First-principles data

## Sn4RhSr (Cmcm, #63), (010) slab
RPBE results
ΔE_ads of undissociated CO2 at the RPBE level: -0.13 eV

## NiCoTi2 (P4/mmm, #123), (110) slab
RPBE results
ΔE_ads of undissociated CO2 at the RPBE level: -1.81 eV

## GaTm2Ge (P2_1/m, #11), (10-1) slab
RPBE results
ΔE_ads of undissociated CO2 at the RPBE level: -1.78 eV

## BaSi2-type barium digermanide, (210) slab
RPBE results
ΔE_ads of undissociated CO2 at the RPBE level: -0.16 eV

## K2GeAs2 (Ibam, #72), (010) slab
RPBE results
ΔE_ads of undissociated CO2 at the RPBE level: -0.46 eV

## chalcopyrite LiInSe2 (I-42d), (110) surface
RPBE results
ΔE_ads of undissociated CO2 at the RPBE level: -0.16 eV

## MnP-type iridium monosilicide, (011) slab
RPBE results
ΔE_ads of undissociated CO2 at the RPBE level: -0.29 eV

## BaPdSn3 (I4mm), (112) surface
RPBE results
ΔE_ads of undissociated CO2 at the RPBE level: -0.13 eV